The (10-11) surface of Si3B2C6 (R-3c) was studied in r2SCAN, where its surface energy equals 1.95 J/m^2.

Within r2SCAN, the (101) surface of CsTaAs2 (I-42d) (remark: perhaps lowered by a distortion) is found to have a surface energy of 0.55 J/m^2.